Calculated properties

CuZn2 (#12)
functional: r²SCAN
formation energy: -0.09 eV atom⁻¹
expt.: CuZn2 (phase not stated): formation enthalpy -10.4 kcal/mol, or -0.15 eV/atom (298 K)